Simulation summary

formula	space group	case	theory	remark	result
BP	No. 216	P-site N at the 30° B-core Shockley partial, Burgers vector 1/6⟨112⟩, line along ⟨110⟩, glide plane (111), core structure: glide set, with its core atoms paired along the line, one defect per 12.8 Å of line	r2SCAN	-	distance from N to its nearest atom (in the bulk, charge 0) 1.70 Å; Löwdin charge of N (in the bulk, charge 0) -0.29 e; relaxation volume (in the bulk, charge 0) -12.7 Å³
amorphous ternary oxide containing indium and gallium in a mole ratio of 1 to 5	-	O atom (bonded to 3 Ga; 3.67 Å from the defect) at an O vacancy with two H 4.2 and 7.2 Å away (charge +2; as one H on metal and a hydroxyl; the missing O was bonded to 3 Ga; the metals nearest to the vacant site are Ga at 1.9 Å, Ga at 2.2 Å, Ga at 2.3 Å, Ga at 3.0 Å and Ga at 3.0 Å)	r2SCAN	such values missed their lab check; a learned potential made the glass	quadrupole coupling C_Q of ¹⁷O 5.34 MHz; field-gradient asymmetry η 0.45
GaP	-	Ga-site Os (Os_Ga), charge 0, spin 1/2, about C3v symmetry, nucleus: Ga with 4 P at 2.36 to 2.40 Å, 3.82 Å from the atom with the most spin, mean of 6 alike	DD-PBE0 on HSE06 geometries	-	net spin on the atom (in its Voronoi cell) 0.005 electrons
amorphous ternary oxide containing indium and gallium in a mole ratio of 2 to 1	-	nearest metal to an H on metal at an O vacancy holding one H (charge -1; with two electrons trapped on metals)	LAK ΔSCF on r2SCAN geometries	not checked against measurements; a learned potential made the glass; most sites may ionize in a larger cell; some sites include a lasting rearrangement of the glass; most sites are probably less stable than at charge +1	scatter (1σ) of the core-level In 3d binding-energy shift (over 8 sites where that is In) 0.36 eV
carbon interstitial close to the amorphous Al2O3/amorphous InGa3Zn2O8 interface	-	0.8 Å into the amorphous InGa3Zn2O8 from interface 2, bonded to 1 Ga + 2 O at charge +2, bonded to 1 Ga + 1 In + 1 O at charge 0	HSE06	one site in one model; one charge is only metastable; includes a wider rearrangement of the stack; this method missed its lab check	transition level above valence band of amorphous InGa3Zn2O8 (+2/+1) 4.11 eV; transition level below conduction band of amorphous InGa3Zn2O8 (+2/+1) -1.25 eV; transition level above valence band of amorphous Al2O3 (+2/+1) 3.73 eV; transition level below conduction band of amorphous Al2O3 (+2/+1) 1.71 eV
α-cristobalite SiO2(101) with 4.9 single silanols per nm²	-	C atom (in C7H9O3Ru; bonded to H, O and 2 C; one of 2 alike) of the adsorbed product of the step O-Ru(EtCp)* + O3 → O-Ru(EtCpO3)* (earlier: Ru(EtCp)(dmpd) binds at O-H and loses dmpd as Hdmpd; dmpd = 2,4-dimethylpentadienyl), coverage 0.61 per nm²	r2SCAN on r2SCAN+rVV10 geometries	the product may have lower forms	Bader charge of C (ground state) 0.43 e; Bader charge of C (with the core hole, counting its charge) -0.58 e; adsorbate's gain of Bader electrons with the core hole (which overstates the charge transfer) 0.14
the reaction Al(N(CH3)2)2Cl* → Al(N(CH3)2)Cl* + N(CH3)2* on Al-terminated Ni2Al3(10-11)	-	-	rev-vdW-DF2	this method puts whole depositions too far uphill	reaction energy (each species adsorbed separately) 0.21 eV
GaEt3 adsorbed on amorphous HfO2 with 6.7 F per nm²	-	coverage 0.84 per nm², intact	r2SCAN+rVV10	one small patch, and a learned potential made the glass; the surface is metastable, as it has a lower form	net Bader charge on the adsorbate 0.03 e; vacuum level shift on adsorption -0.25 eV